Calculated properties

* AlB2N2P (space group I-4m2): r2SCAN wavenumber of the lowest-lying optical phonon at the Brillouin zone centre (negative if imaginary) 283.7 1/cm, average κL at room temperature 42.67 W/m·K, κL (⊥ c, 300 K) 50.78 W/m·K, average lattice thermal conductivity of the isotopically pure crystal at room temperature 43.86 W/m·K
* Ta2Nb4CN2 (space group C2): HSE06 density of states within about 0.2 eV of the Fermi energy 0.256 states/eV per atom
* ordered In0.6Ga0.4As0.8P0.2 (space group Cm): r2SCAN+D3(BJ) effective mass of electrons 0.04 m_0
* AuCuGa2O4 (space group P-6m2), at 4 GPa: r2SCAN+D4 average volume per atom 11.2 Å3/atom
* TiNbRu2 (space group P4/mmm): OFR2 average volume per atom 14.9 Å3/atom
* Zn2Sn2As3Sb (space group C2), -1.6% biaxial strain in the (001) plane: r2SCAN calculated min. direct gap 0.173 eV
* MnCo2FeN (space group P4/mmm): LDA magnetic moment 1.21 μB/atom
* SrZn2F6 (space group C2/m): AM05 (remark: doubtful: it includes the strain energy of another functional's geometry) ΔEf -2.90 eV/atom